{"compound": "ordered GaP0.25Sb0.75", "space_group": "#160", "method": "optB86b-vdW", "remark": "doubtful: it includes the strain energy of another functional's geometry", "E_form [eV per atom]": -0.14}
{"compound": "Al3AgSc3Ge2", "space_group": "#189", "method": "PET-OMAD-S (machine-learned potential)", "remark": "without LO-TO splitting", "highest Γ-point phonon frequency [cm^-1]": 331}